| Compound | Symmetry | System | Functional | Result |
|---|---|---|---|---|
| InBiS2 | C2/c | - | r²SCAN | lattice parameter a 17.14 Å; lattice parameter b 3.657 Å; c lattice constant 6.702 Å; ρ 6.352 g cm⁻³; average nearest-neighbor distance 2.615 Å; β (conventional cell) 105.0 ° |
| Ga5Al2As5Sb2 | R3m | uniaxial strain ε = +4.5% along [0001] | r²SCAN | lattice parameter a 4.080 Å; c lattice constant 73.69 Å; ρ 4.786 g cm⁻³; average nearest-neighbor distance 2.521 Å; shortest bond length from Sb to its first coordination sphere 2.591 Å; maximum first-shell bond length around antimony 2.736 Å |
| YIn3B4O12 | R32 | pressure: 16 GPa | HSE06 | lattice parameter a 9.683 Å; c lattice constant 7.609 Å; ρ 5.391 g cm⁻³; average nearest-neighbor distance 1.504 Å; mean distance between the indium site and the 6 closest atoms 2.089 Å |
| Ge2SeTe | - | freestanding sheet | PBEsol | lattice parameter a 4.049 Å; lattice parameter b 4.185 Å; average nearest-neighbor distance 2.597 Å; thickness between the outermost atoms 2.846 Å; shortest bond length from Se to its first coordination sphere 2.494 Å; maximum first-shell bond length around selenium 2.683 Å |
| Sr2PdLiAs2 | Amm2 | - | PBEsol | lattice parameter a 8.543 Å; lattice parameter b 4.313 Å; c lattice constant 7.489 Å; ρ 5.277 g cm⁻³; average nearest-neighbor distance 2.749 Å |
| SnGeSSe3 | P2_1/m | (100)-plane biaxial strain: +4.5% | HSE06+D3 | lattice parameter a 6.044 Å; lattice parameter b 3.824 Å; c lattice constant 13.20 Å; ρ 5.012 g cm⁻³; average nearest-neighbor distance 2.572 Å; shortest bond length from Ge to its first coordination sphere 2.458 Å |
| Cs2AlGaC4O12 | P-1 | uniaxial strain ε = +2% along [100] | r²SCAN | lattice parameter a 4.849 Å; lattice parameter b 7.337 Å; c lattice constant 8.220 Å; ρ 3.700 g cm⁻³; average nearest-neighbor distance 1.525 Å; shortest bond length from Cs to its first coordination sphere 2.998 Å |
| Sn3Si | Imm2 | - | r²SCAN | lattice parameter a 4.434 Å; lattice parameter b 14.57 Å; c lattice constant 7.683 Å; ρ 5.141 g cm⁻³; average nearest-neighbor distance 2.632 Å; shortest bond length from Sn to its first coordination sphere 2.644 Å |